Sc2SbTe (11-20) surface (space group R-3m), 4.1 Å thin film by PBEsol → γ_surf 0.9 J m-2
Hf2Au2In (101) surface (space group P42/mnm), 10.2 Å thin film by HSE06 (remark: doubtful: it includes the strain energy of another functional's geometry) → γ_surf 1.6 J m-2
InBiTe2 (11-20) surface (space group R-3m), 4.5 Å thin film by PBEsol → γ_surf 0.3 J m-2
HfTi2N (100) surface (space group Cmmm), 11.4 Å thin film by WC (remark: doubtful: it includes the strain energy of another functional's geometry) → γ_surf 2.1 J m-2
NiNbO4 (001) surface (space group C2/m), 12.2 Å thin film by r2SCAN → γ_surf 0.5 J m-2
NiCu3 (11-20) surface (space group P-6m2), 7.5 Å thin film by PBEsol → γ_surf 2.2 J m-2
LuCuO3 (space group Pnma), (100) surface, 9.1 Å film by r2SCAN → γ_surf 1.2 J m-2
MgZnSSe (10-10) surface (space group P63mc), 10.4 Å thin film by HSE06 → γ_surf 0.6 J m-2
CsAgCdTe2 (100) surface (space group I-4m2), 6.8 Å thin film by PBEsol → γ_surf 0.4 J m-2
HfZr5C4 (100) surface (space group C2/m), 20.8 Å thin film by PBEsol → γ_surf 1.6 J m-2
In5N3P2 (11-20) surface (space group R3m), 3.7 Å thin film by r2SCAN → γ_surf 0.6 J m-2
Pd2Bi (10-10) surface (space group P-62m), 20.0 Å thin film by r²SCAN+SOC (remark: doubtful: it includes the strain energy of another functional's geometry) → γ_surf 0.8 J m-2
ZrCu2Si2 (100) surface (space group I4/mmm), 7.4 Å thin film by r2SCAN → γ_surf 1.9 J m-2
Na5Cl4Br (space group C2/m), (010) surface, 6.0 Å film by r2SCAN → γ_surf 0.4 J m-2
Au2In3 (0001) surface (space group P63/mmc), 13.2 Å thin film by vdW-DF (remark: doubtful: it includes the strain energy of another functional's geometry) → γ_surf 0.6 J m-2
Rh2In3 (0001) surface (space group P-3m1), 10.9 Å thin film by HSEsol (remark: doubtful: it includes the strain energy of another functional's geometry) → γ_surf 1.2 J m-2
Sc2PdAg (110) surface (space group Fm-3m), 7.0 Å thin film by r²SCAN+rVV10+SOC → γ_surf 1.4 J m-2
PbFCl-type CeOCl (space group P4/nmm), (100) surface, 6.0 Å film by PBEsol+SOC → γ_surf 0.8 J m-2
BaPt2As2 (space group I4/mmm), (100) surface, 4.5 Å film by r2SCAN → γ_surf 0.8 J m-2
HfTaGe (space group P4/nmm), (001) surface, 22.2 Å film by optB86b-vdW (remark: doubtful: it includes the strain energy of another functional's geometry) → γ_surf 2.4 J m-2
YCo2Ge2 (100) surface (space group I4/mmm), 3.9 Å thin film by r²SCAN+rVV10 → γ_surf 2.0 J m-2
Zr2AgIn (110) surface (space group P4/mmm), 8.8 Å thin film by r²SCAN+rVV10 → γ_surf 1.7 J m-2
KGeO6I (11-20) surface (space group P312), 10.1 Å thin film by LDA (remark: doubtful: it includes the strain energy of another functional's geometry) → γ_surf 1.1 J m-2
NbV5W4 (110) surface (space group P4/mmm), 8.6 Å thin film by r²SCAN+SOC (remark: doubtful: it includes the strain energy of another functional's geometry) → γ_surf 2.9 J m-2
Mg2Rh3In (110) surface (space group P4/mmm), 8.9 Å thin film by SCAN+rVV10 (remark: doubtful: it includes the strain energy of another functional's geometry) → γ_surf 1.8 J m-2
BaHfAs2 (11-20) surface (space group P63/mmc), 8.0 Å thin film by PET-OMat-S (machine-learned potential) → γ_surf 0.6 J m-2
Mg4Rh3Cu (100) surface (space group I4/mmm), 10.9 Å thin film by PBEsol → γ_surf 1.6 J m-2
NiS2 (100) surface (space group Pnnm), 13.6 Å thin film by PET-OMat-S (machine-learned potential) → γ_surf 0.5 J m-2
Ti4Mo3 (001) surface (space group C2/m), 10.4 Å thin film by PET-OMat-S (machine-learned potential) → γ_surf 2.2 J m-2
Fe4Co5 (110) surface (space group I4/mmm), 11.9 Å thin film by r²SCAN+rVV10 → γ_surf 2.8 J m-2
CuTiGe (100) surface (space group I4/mmm), 10.8 Å thin film by PBEsol → γ_surf 2.3 J m-2
Ca3Cu2Al7 (100) surface (space group C2/m), 13.5 Å thin film by PBEsol → γ_surf 1.1 J m-2